[DD-PBE0 on HSE06 geometries] monoclinic HfO2 [P21/c], Ca on Hf's site next to Nb on Hf's site, charge 0, spin 1/2, about C1 symmetry, nucleus: Hf with 7 O at 2.04 to 2.22 Å, 2.21 Å from the atom with the most spin (remark: this charge is never the stable one; the isotropic part lacks core polarization): isotropic component of the ¹⁷⁷Hf hyperfine tensor = -14.9 MHz, ¹⁷⁷Hf anisotropic hyperfine parameter b (A∥ = a + 2b) = -0.65 MHz